First-principles data

Formula, Symmetry, Method, Formation enthalpy [eV per atom]
BiSbSSe2, C2/m, HSE06+D3(BJ), -0.36
ZnMgSi2P4, I-4, r2SCAN meta-GGA, -0.45